When the magnesium zinc oxide MgZn3O4 (Cc) is calculated with PBEsol, the mean electron effective mass is 0.20 electron masses.
When a sheet of hafnium niobium selenide HfNbSe4 is calculated with PBEsol, the density of states within about 0.2 eV of the Fermi level is 0.415 states/eV per atom.
When the magnesium cadmium zinc oxide MgCdZnO3 (P3m1) is calculated with PBEsol, the lattice constant a is 3.318 Å, the lattice constant c is 8.325 Å, the density is 5.232 g/cm³ and the mean distance to the nearest neighbour is 1.998 Å.
When O3-CoNaO2 (R-3m) (ε = +3% along [1-100], all other strain components zero) is calculated with PBEsol (remark: doubtful), the static dielectric constant is 11.7.